First-principles data

[PET-OMAD-S (machine-learned potential)] CdZnGa4O8 (space group F-43m, no. 216), +1% uniaxial strain along [001]: E_strain = 0.384 meV/atom, axial stress under uniaxial loading (tensile positive) = 1.127 GPa
[PBE+D3(BJ)] TiSn2S3Se3 (space group P3m1, no. 156), -1.5% biaxial strain in the (0001) plane: E_strain = 4.808 meV/atom, average in-plane stress (tensile positive) = -2.242 GPa
[rev-vdW-DF2] 2H graphite (carbon), +2% biaxial strain in the (0001) plane: E_strain = 25.19 meV/atom, average in-plane stress (tensile positive) = 22.51 GPa
[PBEsol] Ge2Sb2Se2Te3 (space group Cm, no. 8), +1% uniaxial strain along [100]: E_strain = 0.439 meV/atom, axial stress under uniaxial loading (tensile positive) = 0.525 GPa
[PET-MAD-S 1.6 (machine-learned potential)] InGaO3 (space group R32, no. 155), +1% biaxial strain in the (0001) plane: E_strain = 2.773 meV/atom, average in-plane stress (tensile positive) = 3.942 GPa
[PET-OMAD-S (machine-learned potential)] Al8P7As (space group Cm), -1% biaxial strain in the (010) plane: E_strain = 1.998 meV/atom, average in-plane stress (tensile positive) = -1.494 GPa
[vdW-DF] magnesium diiodide (space group R-3m, no. 166), -1.6% biaxial strain in the (0001) plane: E_strain = 3.479 meV/atom, average in-plane stress (tensile positive) = -0.964 GPa
[MACE-MPA-0 (machine-learned potential)] HfTi2VO8 (space group Pmmm, no. 47), +2% uniaxial strain along [001], other dimensions held: E_strain = 5.408 meV/atom, axial stress under uniaxial loading (tensile positive) = 7.523 GPa
[PBE] ordered Cs0.5Na0.5Cl (space group R-3m, no. 166), +3% biaxial strain in the (0001) plane: E_strain = 3.623 meV/atom, average in-plane stress (tensile positive) = 0.673 GPa
[r²SCAN] alpha-dilithium oxide, +1.6% biaxial strain in the (111) plane, other dimensions held: E_strain = 2.678 meV/atom, average in-plane stress (tensile positive) = 3.349 GPa
[PET-MAD-S 1.6 (machine-learned potential)] Rb4HCl3 (space group P4/mmm), -0.5% biaxial strain in the (100) plane: E_strain = 0.169 meV/atom, average in-plane stress (tensile positive) = -0.153 GPa
[PET-OMat-S (machine-learned potential)] zinc-blende aluminum monophosphide (space group F-43m, no. 216), -0.8% biaxial strain in the (001) plane: E_strain = 1.118 meV/atom, average in-plane stress (tensile positive) = -1.061 GPa
[PET-OMat-S+D3(BJ) (machine-learned potential)] ordered Hf0.6Zr0.4S2 (space group C2/m, no. 12), -1% uniaxial strain along [010]: E_strain = 0.870 meV/atom, axial stress under uniaxial loading (tensile positive) = -1.285 GPa
[PET-OMat-S (machine-learned potential)] thortveitite-type YPS, +1.5% biaxial strain in the (100) plane, other dimensions held: E_strain = 5.322 meV/atom, average in-plane stress (tensile positive) = 4.147 GPa
[SevenNet-0 (machine-learned potential)] CuAu-ordered Ga2PAs (space group P-4m2), -2% biaxial strain in the (001) plane: E_strain = 5.187 meV/atom, average in-plane stress (tensile positive) = -1.883 GPa
[PET-MAD-S 1.6+D3(BJ) (machine-learned potential)] BaLiAgGeSe4 (space group I-4, no. 82), +2% uniaxial strain along [001]: E_strain = 1.004 meV/atom, axial stress under uniaxial loading (tensile positive) = 0.600 GPa
[PET-OMat-S (machine-learned potential)] ZnCdHfGeO6 (space group R3), +1.5% biaxial strain in the (0001) plane: E_strain = 5.559 meV/atom, average in-plane stress (tensile positive) = 5.132 GPa
[SevenNet-l3i5 (machine-learned potential)] SiZrO4 (space group I-4m2, no. 119), -2.4% biaxial strain in the (001) plane: E_strain = 11.13 meV/atom, average in-plane stress (tensile positive) = -6.359 GPa
[MACE-MPA-0 (machine-learned potential)] Hf3Nb3C5 (space group Cm, no. 8), -1% biaxial strain in the (100) plane: E_strain = 3.862 meV/atom, average in-plane stress (tensile positive) = -4.864 GPa
[PET-OMAD-S+D3(BJ) (machine-learned potential)] Ba3TiO5 (space group I4/mcm, no. 140), +1% biaxial strain in the (110) plane, other dimensions held: E_strain = 1.935 meV/atom, average in-plane stress (tensile positive) = 1.801 GPa
[rev-vdW-DF2] CdTeMoO6 (space group P-421m, no. 113), +2.4% biaxial strain in the (001) plane: E_strain = 7.666 meV/atom, average in-plane stress (tensile positive) = 3.721 GPa
[MACE-MPA-0 (machine-learned potential)] epsilon-cobalt monosilicide, +2% uniaxial strain along [001]: E_strain = 4.034 meV/atom, axial stress under uniaxial loading (tensile positive) = 5.855 GPa
[SevenNet-0 (machine-learned potential)] LaYAl2O6 (space group I-42m), +1.5% biaxial strain in the (001) plane: E_strain = 4.253 meV/atom, average in-plane stress (tensile positive) = 4.127 GPa
[PBE] H2YGaO4 (space group Pm, no. 6), -3% biaxial strain in the (001) plane, other dimensions held: E_strain = 17.35 meV/atom, average in-plane stress (tensile positive) = -9.458 GPa